First-principles data

| Formula | Symmetry | Functional | Result |
|---|---|---|---|
| MgNiCuZn | F-43m | DFT (r2SCAN) | average QTAIM atomic volume of Mg 5.1 Å^3; average QTAIM atomic volume of Ni 16.6 Å^3; average QTAIM atomic volume of Cu 16.0 Å^3; average QTAIM atomic volume of Zn 14.1 Å^3 |
| GeCl2·2H2O | P21/c | r2SCAN+rVV10 | average QTAIM atomic volume of Ge 21.2 Å^3; average QTAIM atomic volume of O 16.1 Å^3; average QTAIM atomic volume of H 1.7 Å^3; average QTAIM atomic volume of Cl 30.8 Å^3 |
| Ag2Al2SnS6 | C2/m | DFT (r2SCAN) | average QTAIM atomic volume of Ag 27.9 Å^3; average QTAIM atomic volume of Al 4.7 Å^3; average QTAIM atomic volume of Sn 14.1 Å^3; average QTAIM atomic volume of S 27.2 Å^3 |
| SrPd4Ag8 | I4/mmm | DFT (r2SCAN) | average QTAIM atomic volume of Sr 18.6 Å^3; average QTAIM atomic volume of Pd 17.9 Å^3; average QTAIM atomic volume of Ag 18.5 Å^3 |